DFT results

h-BN in P63/mmc, Al on B's site, at the measured lattice, charge 0 by r2SCAN (remark: such values missed their lab check, which had only other elements) → initial-state B 1s binding-energy shift from the perfect crystal (mean over 6 atoms 2.7 Å from the defect's centre, the lower in value of 2 sorts there) -0.34 eV, initial-state B 1s binding-energy shift from the perfect crystal (one atom 2.7 Å from the defect's centre, the higher in value of 2 sorts there) 0.81 eV, initial-state B 1s binding-energy shift from the perfect crystal (mean over 2 atoms 2.8 Å from the defect's centre) 0.80 eV